{"compound": "ordered Pb2GeTe0.5Se2.5", "space_group": "C2/m", "method": "HSE06", "remark": "doubtful: it includes the strain energy of another functional's geometry", "alloy formation enthalpy from the Immm parent compounds Pb2GeTe3 and Pb2GeSe3 [meV per atom]": 2.809}